First-principles data

compound; symmetry; system; method; electron affinity [eV]
TlGaPAs (11-20) surface; #156; 4.1 Å film; GGA-PBEsol; 3.8